First-principles data

At the r2SCAN level, Ta4Ni5Sn5 in I-4 shows a per-atom electron population of the occupied Ta(5d) states of 4.0, a tantalum 5d band centre (filled states only, valence band top at zero) of -2.23 eV, a per-atom electron population of the occupied Ni(3d) states of 8.8, a nickel 3d band centre (filled states only, valence band top at zero) of -2.36 eV, a per-atom electron population of the occupied Sn(5s) states of 1.4 and a tin 5s band centre (filled states only, valence band top at zero) of -7.66 eV.